Simulation summary

Calculations on Fe3TcO6 (P1) with r2SCAN+U yield a ΔH<sub>f</sub> of -1.67 eV per atom.
With HSE06+D3, we obtain for tetragonal VOF<sub>2</sub> (vanadium oxydifluoride) (P4mm) a volume of 13.6 Å^3/atom.